Calculations on ZrNbAl (P63/mmc) with WC yield a density of states within about 0.2 eV of the Fermi energy of 0.453 states/eV per atom.

With PBE0, we obtain for Fr2MoCuI6 (Fm-3m) (at 1.5 GPa) (remark: not the ground state; without LO-TO splitting) a highest optical phonon frequency at Γ of 182 cm⁻¹.

Calculations on Ti2Sn (P63/mmc) (at 8 GPa) with HSE (remark: without LO-TO splitting) yield a highest optical phonon frequency at Γ of 322 cm⁻¹.

Calculations on MgIn2Se2Te2 (C2) with LDA yield a hole eff. mass (directional harmonic avg.) of 0.243 mₑ.